Calculated properties

PBEsol predicts that Sn2Si3Ge5 [Imm2] (-1.5% uniaxial strain along [010]) has an E_strained − E_unstrained of 2.109 meV/atom and a σ (uniaxial, tension positive) of -1.837 GPa.
PBE gives LuYO3 [No. 156] ([11-20] axis strained by +1%, remaining dimensions unchanged) an E_strained − E_unstrained of 1.045 meV/atom and a σ (uniaxial, tension positive) of 2.442 GPa.
SevenNet-l3i5 (machine-learned potential) gives ScGa3N4 [No. 221] ((110) in-plane biaxial strain of +1.5%, no out-of-plane cell relaxation) an E_strained − E_unstrained of 6.931 meV/atom and an avg. in-plane stress (+ = tension) of 6.937 GPa.
GFN1-xTB (tight binding) predicts that Ga2AlP3 [No. 156] ([0001] axis strained by +2%, remaining dimensions unchanged) has an E_strained − E_unstrained of 3.602 meV/atom and a σ (uniaxial, tension positive) of 2.573 GPa.
r²SCAN gives a sheet of Sb2SeTe2 (uniaxial Δa/a0 = +1.5% at fixed transverse dimensions, with a the shortest lattice vector) an E_strained − E_unstrained of 1.367 meV/atom and a uniaxial stress as force per unit width (positive for tension) of 0.983 N/m.
PET-OMat-S (machine-learned potential) gives Heusler MnNi2Ge [Fm-3m] (+3% uniaxial strain along [001], other dimensions held) an E_strained − E_unstrained of 5.103 meV/atom and a σ (uniaxial, tension positive) of 4.344 GPa.
PBE+D3 gives dipotassium sodium aluminum hexafluoride (K2NaAlF6) [No. 225] ((110)-plane biaxial strain: +1%) an E_strained − E_unstrained of 0.415 meV/atom and an avg. in-plane stress (+ = tension) of 0.878 GPa.
PET-OMat-S (machine-learned potential) predicts that sinoite (disilicon dinitride oxide) ((010) in-plane biaxial strain of -3%, no out-of-plane cell relaxation) has an E_strained − E_unstrained of 23.67 meV/atom and an avg. in-plane stress (+ = tension) of -10.45 GPa.
r2SCAN+rVV10 gives ZnSiN2 [R3m] (+3% biaxial strain in the (10-10) plane) an E_strained − E_unstrained of 20.81 meV/atom and an avg. in-plane stress (+ = tension) of 10.17 GPa.
PET-OMAD-S (machine-learned potential) predicts that ZrNb3C4 [No. 166] ((0001)-plane biaxial strain: +3%) has an E_strained − E_unstrained of 27.11 meV/atom and an avg. in-plane stress (+ = tension) of 12.68 GPa.
Stillinger-Weber (force field) gives zincblende cadmium(II) sulfide [No. 216] ((001)-plane biaxial strain: -0.5%) an E_strained − E_unstrained of 0.468 meV/atom and an avg. in-plane stress (+ = tension) of -0.608 GPa.
rev-vdW-DF2 predicts that Ge2InSbTe5 [P3m1] (+1.5% uniaxial strain along [1-100]) has an E_strained − E_unstrained of 0.932 meV/atom and a σ (uniaxial, tension positive) of 0.701 GPa.
PET-OMat-S (machine-learned potential) predicts that YBaCuRuO5 [No. 99] ((001) in-plane biaxial strain of +1.6%, no out-of-plane cell relaxation) has an E_strained − E_unstrained of 8.482 meV/atom and an avg. in-plane stress (+ = tension) of 6.116 GPa.
PBE+D3 gives Zn3SeTe2 [No. 36] ((001)-plane biaxial strain: +3%) an E_strained − E_unstrained of 14.91 meV/atom and an avg. in-plane stress (+ = tension) of 2.747 GPa.
PET-OMat-S (machine-learned potential) predicts that Ta2Nb2CN3 [P3m1] (+1.5% biaxial strain in the (0001) plane) has an E_strained − E_unstrained of 9.251 meV/atom and an avg. in-plane stress (+ = tension) of 8.876 GPa.
CHGNet 0.3.0 (machine-learned potential) gives MgFeO3 [R-3] (+1.5% biaxial strain in the (0001) plane) an E_strained − E_unstrained of 2.640 meV/atom and an avg. in-plane stress (+ = tension) of 2.680 GPa.
r²SCAN predicts that ScGaO3 [No. 194] ((11-20)-plane biaxial strain: +1.2%) has an E_strained − E_unstrained of 3.048 meV/atom and an avg. in-plane stress (+ = tension) of 3.708 GPa.
MACE-MPA-0 (machine-learned potential) predicts that a sheet of HfSnS2Se2 (-1.5% in-plane uniaxial strain perpendicular to the shortest lattice vector) has an E_strained − E_unstrained of 1.553 meV/atom and a uniaxial stress as force per unit width (positive for tension) of -0.805 N/m.
PBEsol predicts that Ti2Pt2SiGe [No. 115] ([100] axis strained by -3.6%, remaining dimensions unchanged) has an E_strained − E_unstrained of 19.90 meV/atom and a σ (uniaxial, tension positive) of -10.65 GPa.
SevenNet-l3i5+D3(BJ) (machine-learned potential) gives GaAl2B3N6 [No. 8] ([010] axis strained by +1.5%, remaining dimensions unchanged) an E_strained − E_unstrained of 3.215 meV/atom and a σ (uniaxial, tension positive) of 7.619 GPa.
Stillinger-Weber (force field) predicts that CdZn5S3Se3 [No. 8] ((001)-plane biaxial strain: -0.5%) has an E_strained − E_unstrained of 0.416 meV/atom and an avg. in-plane stress (+ = tension) of -0.605 GPa.
WC predicts that Sr2PdO3 [No. 71] ([001] axis strained by +2%, remaining dimensions unchanged) has an E_strained − E_unstrained of 4.669 meV/atom and a σ (uniaxial, tension positive) of 4.890 GPa.
r²SCAN gives GeSi3 [No. 160] ((0001)-plane biaxial strain: +2%) an E_strained − E_unstrained of 10.95 meV/atom and an avg. in-plane stress (+ = tension) of 4.088 GPa.
PBE predicts that Ru2GeSi [P21] (+1.5% uniaxial strain along [010], other dimensions held) has an E_strained − E_unstrained of 2.479 meV/atom and a σ (uniaxial, tension positive) of 3.699 GPa.
PBE predicts that α-gallium(III) nitride ((0001)-plane biaxial strain: +2.4%) has an E_strained − E_unstrained of 15.74 meV/atom and an avg. in-plane stress (+ = tension) of 8.675 GPa.
PBEsol predicts that a sheet of GeSe (+0.8% biaxial strain in its plane) has an E_strained − E_unstrained of 0.957 meV/atom and a mean in-plane 2D stress (positive = tensile) of 0.542 N/m.
PBEsol predicts that Co3C [Pnma] (-3.6% uniaxial strain along [100], other dimensions held) (remark: doubtful) has an E_strained − E_unstrained of 18.05 meV/atom.
MACE-MPA-0 (machine-learned potential) predicts that NbMnB4 [No. 47] ([010] axis strained uniaxially by -1.5%) has an E_strained − E_unstrained of 1.466 meV/atom and a σ (uniaxial, tension positive) of -3.567 GPa.
PET-MAD-S 1.6 (machine-learned potential) gives WMoN2 [No. 156] ((0001) in-plane biaxial strain of -4.5%, no out-of-plane cell relaxation) an E_strained − E_unstrained of 71.24 meV/atom and an avg. in-plane stress (+ = tension) of -24.05 GPa.
MACE-MPA-0 (machine-learned potential) predicts that a sheet of HfZrS4 (uniaxial Δa/a0 = +2.4% at fixed transverse dimensions, with a the shortest lattice vector) has an E_strained − E_unstrained of 4.995 meV/atom and a uniaxial stress as force per unit width (positive for tension) of 1.653 N/m.
PBE gives Hf4CN3 [C2/m] (+3% biaxial strain in the (001) plane, other dimensions held) (remark: doubtful) an E_strained − E_unstrained of 38.68 meV/atom.
PBE+D3(BJ) gives WS2 [P63/mmc] (+1.2% biaxial strain in the (0001) plane) an E_strained − E_unstrained of 4.455 meV/atom and an avg. in-plane stress (+ = tension) of 3.479 GPa.